Calculated properties

Rb$_4$Ag$_2$BiAs (space group Amm2) by r2SCAN+rVV10 -> nearest neighbours (Ag–As) 2.54 Å, nearest neighbours (Ag–Bi) 2.76 Å, nearest neighbours (Rb–Rb) 3.51 Å, nearest neighbours (Rb–As) 3.62 Å
Tl$_2$CaP$_2$O$_6$ (space group R$\bar{3}$m) by r²SCAN -> electron mass (in the ab plane) 0.80 m_e, electron mass (along c) 0.58 m_e
Sc$_4$Ag$_3$Ga (space group P4/mmm) by r²SCAN -> states at the Fermi level per eV per atom of its element (Sc 3d) 0.93, states at the Fermi level per eV per atom of its element (Ag 4d) 0.077, states at the Fermi level per eV per atom of its element (Ga 4s) 0.034, states at the Fermi level per eV per atom of its element (Ga 4p) 0.30
SrRhGa (space group P4/nmm) by r²SCAN -> field gradient Vzz (Ga) -0.18 ×10²¹ V/m², field gradient's asymmetry (Ga) 0.00, quadrupole coupling size (Ga) 0.755 MHz, highest NQR line (Ga) 0.378 MHz